First-principles data

formula	symmetry	system	functional	remark	result
RhRu5	Cm	(010)-oriented surface, t_film = 5.4 Å	DFT (PBEsol)	-	WF 4.63 eV
AlCoLa2O6	R-3	(11-20)-oriented surface, t_film = 8.0 Å	HSE06 hybrid DFT	-	mean nearest-neighbor separation 1.959 angstrom; slab thickness between the outermost nuclei 7.366 angstrom; minimum interatomic distance 1.801 angstrom
Cu2Pt3	P-3m1	Zn_Cu, 1 of 14 replaced	rMS-RPBEl	doubtful: it includes the strain energy of another functional's geometry	substitution energy -0.83 eV
BLaS3	P2_1/m	(100)-oriented surface, t_film = 5.0 Å	HSE06 hybrid DFT	-	γ_surf 0.15 J/m^2
Al2B3GaN6	Pm	neutral Ga_Al (site 2 of 2), 24-site supercell, all Δμ = 0 relative to the elemental phases	DFT (PBEsol)	-	formation energy 1.76 eV
AlCl3	-	Sn_Al in a sheet, 1 of 8 replaced	mBEEF	-	total magnetization of the cell 1 μ_B; maximum spin magnetic moment on a single atom 0.403 μ_B
Co3GeY2	P6_3/mmc	-	r2SCAN meta-GGA	-	volume per atom 15.5 Å3/atom
Hf3PTe3	P2_1/m	neutral V_Te (3-fold site), cell size N_atoms = 28	HSE06 hybrid DFT	-	electronic density of states near the Fermi level (within about 0.4 eV) 0.328 states/eV per atom
Ge2SSn4Te5	P3m1	neutral V_Sn (site 2 of 4), 36-site supercell, all Δμ = 0 relative to the elemental phases	PET-OMat-S (machine-learned potential)	-	formation energy 0.50 eV
Cu3Au-type Ir3V	-	As_Ir, 1 of 24 replaced	r2SCAN+SOC	-	electronic density of states near the Fermi level (within about 0.4 eV) 0.693 states/eV per atom
Au	Fm-3m	(10-11) surface, 12.1 Å film	r2SCAN meta-GGA	-	electronic density of states near the Fermi level (within about 0.2 eV) 0.289 states/eV per atom
AlIn2Zr	I4/mmm	(100)-oriented surface, t_film = 8.2 Å	SCAN+rVV10	-	computed band gap 0.00 eV
Mo3S6Te2W	Pm	neutral H_i, 24-site supercell, all Δμ = 0 relative to the elemental phases	PET-OMAD-S (machine-learned potential)	doubtful: it includes the strain energy of another functional's geometry	formation energy 0.65 eV
AuInTe2	Pccm	ultrathin sheet, 4 layers thick	r2SCAN+D3(BJ)	-	computed band gap 0.95 eV
In2SeS4	C2/m	-	SevenNet-l3i5+D3(BJ) (machine-learned potential)	-	volume per atom 24.5 Å3/atom
AsClTe	P6_3mc	ultrathin sheet, 1 ML	r2SCAN+D3(BJ)	doubtful	electron affinity (EA) 5.29 eV
Al3GaInSb5	Cm	Sn_Sb (next to 3 Al and 1 In), with 20% tin	r2SCAN meta-GGA	-	lattice parameter a 23.13 angstrom; cell parameter along the b axis 4.360 angstrom; unit cell dimension c 6.297 angstrom; ⟨dNN⟩ (dopant site, 4-fold coordination) 2.717 angstrom; relative change in volume per atom 0.243 %
ZrNbMn4	F-43m	neutral Nb vacancy, 24-atom cell	rMS-RPBEl	doubtful	electronic density of states near the Fermi level (within about 0.4 eV) 1.113 states/eV per atom; spin polarization near the Fermi level -7.59 %; total magnetization of the cell 21.21 μ_B; maximum spin magnetic moment on a single atom 2.216 μ_B
Al2Au3	Pnma	(100)-oriented surface, t_film = 6.0 Å	HSEsol	-	computed band gap 0.00 eV
CoMoTiV	P4mm	(110)-oriented surface, t_film = 8.5 Å	HSE06 hybrid DFT	-	WF 4.47 eV
AlGaIr2MgNiZr3	Pm	-	TM	doubtful: it includes the strain energy of another functional's geometry	formation energy per atom -0.68 eV atom⁻¹
LiNaO4Se	I-4	N_O, with 6.25% nitrogen	evGW0@r2SCAN	-	computed largest gap near EF 5.142 eV; computed E_gap (HOMO-LUMO) 5.142 eV
NbFeB4	P6/mmm	-	DFT (PBEsol)	-	lattice parameter a 3.090 angstrom; unit cell dimension c 5.787 angstrom
SrNi4O8	R-3m	-	DFT (PBEsol)	-	electronic density of states near the Fermi level (within about 0.4 eV) 0.648 states/eV per atom; spin polarization near the Fermi level 45.24 %; maximum spin magnetic moment on a single atom 0.994 μ_B